Calculated properties

Calculations on Y4AsO4Cl [P2/m] with DFT (LDA) (remark: doubtful: it includes the strain energy of another functional's geometry) yield an enthalpy of formation of -3.29 eV atom⁻¹.
With SCAN, we obtain for B32 LiZn (remark: doubtful: it includes the strain energy of another functional's geometry) an enthalpy of formation of -0.25 eV atom⁻¹.
With DFT-PBE, we obtain for GeN4Si2 [#1] an enthalpy of formation of -0.73 eV atom⁻¹.
Calculations on Co3Ir2 [#71] with PET-OMat-S (machine-learned potential) yield an enthalpy of formation of 0.05 eV atom⁻¹.
With PET-MAD-S 1.6+D3(BJ) (machine-learned potential), we obtain for a sheet of Pt4Se3S3Te2 an enthalpy of formation of -0.38 eV atom⁻¹.
With DFT (r2SCAN), we obtain for SnGe2Si9 [Cm] an enthalpy of formation of 0.05 eV atom⁻¹.
With DFT-PBEsol, we obtain for As3B8N4P [#160] an enthalpy of formation of -0.03 eV atom⁻¹.
Calculations on GaIn2Se3 [#8] with PBE+D3(BJ) yield an enthalpy of formation of -0.49 eV atom⁻¹.